Simulation summary

With LDA, we obtain for GeS (space group R3m) (-1% biaxial strain in the (0001) plane) a frequency of the lowest Γ-point optical mode (negative values denote imaginary frequencies) of 102.2 cm^-1.